{"formula": "rhombohedral Mg₂In₃MnS₈", "sg": "R-3m", "case": "Ga on the Mg site (Ga_Mg), 1 out of 4", "xc": "PBEsol+DMFT", "largest lasting moment of a d shell in the paramagnet [μB]": 4.507, "largest instantaneous moment of a d shell [μB]": 4.552}
{"formula": "Heusler MnCo₂Si", "sg": "Fm-3m", "xc": "PBEsol+DMFT", "largest lasting moment of a d shell in the paramagnet [μB]": 3.304, "largest instantaneous moment of a d shell [μB]": 3.503}
{"formula": "monoclinic Ti₃VO₈", "sg": "P2/m", "xc": "PBEsol+DMFT", "largest lasting moment of a d shell in the paramagnet [μB]": 0.981, "largest instantaneous moment of a d shell [μB]": 1.544}
{"formula": "geikielite (MgTiO3)", "sg": "R-3", "case": "Cu substituting for Ti, 7.14% Cu", "xc": "PBEsol+DMFT", "largest lasting moment of a d shell in the paramagnet [μB]": 0.514, "largest instantaneous moment of a d shell [μB]": 0.993}
{"formula": "monoclinic NaZr₂TiF₁₁", "sg": "C2/m", "case": "Cl on the F site (Cl_F) (site 1 of 5), 1 out of 22", "xc": "PBEsol+DMFT", "largest lasting moment of a d shell in the paramagnet [μB]": 1.964, "largest instantaneous moment of a d shell [μB]": 2.036}
{"formula": "Y2Fe2CSn2", "sg": "C2/m", "xc": "PBEsol+DMFT", "largest lasting moment of a d shell in the paramagnet [μB]": 0.286, "largest instantaneous moment of a d shell [μB]": 1.776, "mass enhancement of the quasiparticles": 1.306}
{"formula": "monoclinic Sn₂Cr₃Se₈", "sg": "C2/m", "case": "neutral Cr vacancy defect (Vac_Cr) (site 1 of 2), calculated in a cell of 26 atoms", "xc": "PBEsol+DMFT", "largest lasting moment of a d shell in the paramagnet [μB]": 3.311, "largest instantaneous moment of a d shell [μB]": 3.528}
{"formula": "cubic Cr₃MoFe₁₆Rh₄", "sg": "P-43m", "xc": "PBEsol+DMFT", "largest lasting moment of a d shell in the paramagnet [μB]": 3.694, "largest instantaneous moment of a d shell [μB]": 3.925}
{"formula": "TiSe3", "sg": "P21/m", "xc": "PBEsol+DMFT", "largest lasting moment of a d shell in the paramagnet [μB]": 0.000, "largest instantaneous moment of a d shell [μB]": 1.509}
{"formula": "cubic MoCu₃Se₄", "sg": "P-43m", "case": "neutral antisite Se on the Mo sublattice (Se_Mo), calculated in a cell of 32 atoms", "xc": "PBEsol+DMFT", "largest lasting moment of a d shell in the paramagnet [μB]": 0.514, "largest instantaneous moment of a d shell [μB]": 1.809}
{"formula": "CaCuF5", "sg": "C2/c", "case": "O substituting for F (site 1 of 3), 5% O", "xc": "PBEsol+DMFT", "remark": "not the ground state", "largest lasting moment of a d shell in the paramagnet [μB]": 1.798, "largest instantaneous moment of a d shell [μB]": 1.845}
{"formula": "CoNiZn2", "sg": "Fm-3m", "case": "(110) surface, 6.0 Å film", "xc": "PBEsol+DMFT", "largest lasting moment of a d shell in the paramagnet [μB]": 0.872, "largest instantaneous moment of a d shell [μB]": 1.478, "mass enhancement of the quasiparticles": 2.522}